Calculated properties

Crystal & System & Method & Remark & Site spin magnetisation (Voronoi-cell integration) [electrons] \\
\hline
elemental silicon & As on a lattice site paired with Zn on a lattice site, charge +1, spin 1, about C3v symmetry, nucleus: Si with 3 Si at 2.33 to 2.35 Å and 1 Zn at 2.44 Å, 2.44 Å from the atom with the most spin, mean of 3 alike & PBEsol on HSE06 geometries & the ground state is unsure; probably depends on the cell's size & 0.134 \\